Computed values

Q: What does r2SCAN+rVV10 give for the ligand transfer F* + SiHCl(CH3)2 → H* + SiFCl(CH3)2, which hands H to a top Zr atom (originally bonded to 6 F) on (100) crystal plane of beta-phase ZrF$_{4}$, as a surface (surface area of 1.54 nm² per cell)?
A: The d(H–Zr) of the new bond in the product is 1.83 Å.